Computed values

Calculations on the (0001) Rh2AlGe2 surface (P-3m1, no. 164) with the study of adsorption in HSE06 (starting from r2SCAN's structures) yield an adsorption energy of H by HSE06 of 0.151 eV, an adsorption energy of CO by HSE06 of -0.81 eV and an adsorption energy of H less that of CO by HSE06 of 0.96 eV.